Simulation summary

LDA on r2SCAN+rVV10 geometries run on 180° domain wall on the (010) plane of Pca2_1 ZrO2, with the tetragonal pattern kept and the polar layers in register, strained across the polar axis by 0% along a and -1.5% along b (remark: not checked against measurements) finished: σDW = 350.9 mJ/m², barrier for the whole wall to move one step, with oxygen staying in its cation tetrahedron = 51.3 mJ/m²
LDA on r2SCAN+rVV10 geometries run on 180° domain wall on the (100) plane of Pca2_1 Hf0.5Zr0.5O2, with the tetragonal pattern kept and the polar layers in register, cations ordered in planes that alternate along c, at +1% biaxial strain across the polar axis (remark: not checked against measurements; the cell's two walls differ) finished: σDW = 230.6 mJ/m², barrier for the whole wall to move one step, with oxygen staying in its cation tetrahedron = 121.3 mJ/m²
LDA on r2SCAN+rVV10 geometries run on the 180° domain wall on (100) in polar orthorhombic (Pca21) HfO2, with the tetragonal pattern kept and the polar layers shifted by half a cell, strained across the polar axis by 0% along a and -3% along b (remark: not checked against measurements) finished: σDW = 613.8 mJ/m², barrier for the whole wall to move one step, with oxygen staying in its cation tetrahedron = 14.9 mJ/m²
HSE06 on r2SCAN+rVV10 geometries run on 180° domain wall on the (10-10) plane in wurtzite Al0.870B0.130N, the zigzag inversion boundary IDB*, one random arrangement of 216 sites (remark: not checked against measurements) finished: σDW = 229 mJ/m², average Peierls-type barrier for one-step motion of a flat domain wall = 494 mJ/m²
GGA-PBEsol run on 180-degree domain wall on (11-20) in R3c-phase LiTaO3, the Y wall, at +2% biaxial strain across the polar axis (remark: not checked against measurements) finished: σDW = 59.8 mJ/m², Peierls energy barrier for one-step translation of the whole domain wall = 15.5 mJ/m², change in polarization across the domain wall = 109.6 μC cm⁻²
r2SCAN+rVV10 run on the 180° domain wall on (11-20) in wurtzite GaN, the armchair inversion boundary, at +4% biaxial strain across the polar axis (remark: not checked against measurements) finished: σDW = 308.4 mJ/m², Peierls energy barrier for one-step translation of the whole domain wall = 240.5 mJ/m², Ec for barrierless motion of the whole domain wall (0 K) = 22 MV/cm, change in polarization across the domain wall = 240.5 μC cm⁻²
r2SCAN+rVV10 run on 180° domain wall on the (21-30) plane in wurtzite ZnO, an IDB* with a kink every 2½ cells, whose step moves those kinks, at -2% biaxial strain across the polar axis (remark: not checked against measurements) finished: σDW = 239.5 mJ/m², Peierls energy barrier for one-step translation of the whole domain wall = 117.3 mJ/m², Ec for barrierless motion of the whole domain wall (0 K) = 21 MV/cm, change in polarization across the domain wall = 188.6 μC cm⁻²
r2SCAN on r2SCAN+rVV10 geometries run on 180° domain wall on the (10-10) plane in wurtzite Al0.833Mg0.083Ti0.083N, the zigzag inversion boundary IDB*, one random arrangement of 216 sites (remark: not checked against measurements) finished: σDW = 219 mJ/m²
HSE06 on r2SCAN+rVV10 geometries run on 180° domain wall on the (21-30) plane in wurtzite MgSe, an IDB* with a kink every 2½ cells, whose step moves those kinks (remark: not checked against measurements) finished: σDW = 79.7 mJ/m², Peierls energy barrier for one-step translation of the whole domain wall = 61.1 mJ/m²
r2SCAN+rVV10 run on 180-degree domain wall on (10-10) in R3c-phase LiNbO3, the X wall, at -1% biaxial strain across the polar axis (remark: not checked against measurements; the cell's two walls differ) finished: σDW = 201.8 mJ/m², Peierls energy barrier for one-step translation of the whole domain wall = 27.4 mJ/m²
r²SCAN run on 180° domain wall on the (21-30) plane in wurtzite CdSe, an IDB* with a kink every 2½ cells, whose step moves those kinks, at -3% biaxial strain across the polar axis (remark: not checked against measurements) finished: σDW = 134.9 mJ/m², Peierls energy barrier for one-step translation of the whole domain wall = 77.5 mJ/m², change in polarization across the domain wall = 106.9 μC cm⁻²
LDA on r2SCAN+rVV10 geometries run on the 180° domain wall on (31-40) in wurtzite SiC, an IDB* with a kink every 3½ cells, whose step moves those kinks, at -4% biaxial strain across the polar axis (remark: not checked against measurements) finished: σDW = 660 mJ/m², Peierls energy barrier for one-step translation of the whole domain wall = 346.3 mJ/m²
LDA on r2SCAN+rVV10 geometries run on 180° domain wall on the (10-10) plane in wurtzite Al0.741Mg0.130Zr0.130N, the zigzag inversion boundary IDB*, one random arrangement of 216 sites (remark: not checked against measurements) finished: σDW = 169 mJ/m², average Peierls-type barrier for one-step motion of a flat domain wall = 323 mJ/m²
HSE06 on r2SCAN+rVV10 geometries run on the 180° domain wall on (010) in polar orthorhombic (Pca21) Hf0.964Si0.036O2, with the tetragonal pattern reversed and the polar layers in register, which is locally Pbca, one random arrangement of 168 sites (remark: not checked against measurements; a lower form on the path isn't counted) finished: σDW = 8 mJ/m²
r²SCAN run on 180° domain wall on the (010) plane of Pca2_1 Hf0.75Zr0.25O2, with the tetragonal pattern reversed and the polar layers in register, which is locally Pbca, cations ordered with one Zr in each 12-atom cell (remark: not checked against measurements) finished: σDW = -23.2 mJ/m², activation energy for concerted one-step motion of the full wall with oxygen crossing the cation plane = 244.0 mJ/m², ΔP across the domain wall (oxygen crossing the cation plane) = 137.8 μC cm⁻²
LDA on r2SCAN+rVV10 geometries run on 180° domain wall on the (31-40) plane in wurtzite AlN, an IDB* with a kink every 3½ cells, whose step moves those kinks, at -2% biaxial strain across the polar axis (remark: not checked against measurements) finished: σDW = 327.4 mJ/m², Peierls energy barrier for one-step translation of the whole domain wall = 177.3 mJ/m²